{"compound": "ZrTa3Re4", "space_group": "No. 229", "system": "substrate: Cu(111)", "method": "DFT-r2SCAN", "in-plane strain for the best simple epitaxial match to the copper (111) substrate [%]": 21.2, "minimum coincidence cell area A_min on Cu(111) (misfit ≤ 2%) [Å²]": 72}
{"compound": "Mn2Fe3Si", "space_group": "No. 194", "system": "substrate: Cu(111)", "method": "DFT-r2SCAN", "in-plane strain for the best simple epitaxial match to the copper (111) substrate [%]": 5.7, "strain ε of the best symmetry-retaining coincidence lattice with Cu(111) [%]": 5.7, "misfit strain ε on Cu(111) (optimal simple match with symmetry preserved) [%]": 5.7, "minimum coincidence cell area A_min on Cu(111) (misfit ≤ 2%) [Å²]": 138}